DFT results

| formula | symmetry | theory | result |
|---|---|---|---|
| tetragonal MoMn$_2$Ga$_2$ | I4/mmm | r2SCAN meta-GGA | formation energy from the elements -0.01 eV/atom |
| cubic silver sulfide bromide | Pm$\bar{3}$m | DD-r2SCANH with spin-orbit coupling | DD-r²SCANH E$_g$(min. direct) − E$_g$(fundamental) 0.79 eV |
| hexagonal Hf$_5$GaSb$_3$ | P6$_3$/mcm | GGA-PBE | magnetization M 0.00 Bohr magnetons per atom |
| orthorhombic CsTlHfO$_3$ | Ama2 | HSE06 hybrid DFT | magnetization M 0.00 Bohr magnetons per atom |
| CsNaSn2 | Pbca | HSE06 hybrid DFT | computed minimum direct band gap 1.31 eV |
| tetragonal TlSnSbO$_6$ | P$\bar{4}$2$_1$m | r2SCAN+rVV10 | volumetric mass density 7.95 g cm⁻³; cohesive energy per atom 4.36 eV/atom |
| MgSiF6 | P312 | HSE06 hybrid DFT | formation energy from the elements -3.41 eV/atom |
| Co(IO3)3 | R3 | r2SCAN+rVV10 | formation energy from the elements -0.44 eV/atom |